Calculated properties

Formula  Space group  Method  Remark  net magnetic moment μ [μB/atom]
orthorhombic BaMn2Ge4As3  No. 38  r2SCAN  the magnetic order is undecided  0.06
tetragonal MgAuInSe2  No. 139  r2SCAN+rVV10  -  0.00
tetragonal CdAs2  No. 98  HSE06  -  0.00
orthorhombic MnRhB  No. 62  r2SCAN  -  0.00